DFT results

[PBEsol on HSE06 geometries] o-HfO2 (Pca21, orthorhombic), vacant O site (Va_O), charge -1, spin 1/2, on the O site with 4 Hf at a mean 2.18 Å, about C1 symmetry, nucleus: O with 3 Hf at 2.02 to 2.17 Å, 5.5 Å from the atom with the most spin (remark: the electron may be partly the host's own): isotropic ¹⁷O hyperfine coupling a = -5.46 MHz, axial ¹⁷O hyperfine coupling b (A∥ = a + 2b) = -0.74 MHz, quadrupole coupling eQVzz/h of ¹⁷O = 1.48 MHz, net spin on the atom (in its Voronoi cell) = 0.006 electrons
[r2SCAN on HSE06 geometries] α-quartz SiO2 (P3221, trigonal), B-for-Si substitution (B_Si), charge +1, spin 1, about C2 symmetry, nucleus: O with 2 Si at 1.59 to 1.63 Å, 2.61 Å from the atom with the most spin, mean of 2 alike (remark: a lower, rearranged state exists; HSE06, which gave the structure, may spread the hole too far; in a test radical the isotropic part was over 25% off the all-electron value): isotropic ¹⁷O hyperfine coupling a = -3.96 MHz, axial ¹⁷O hyperfine coupling b (A∥ = a + 2b) = -5.77 MHz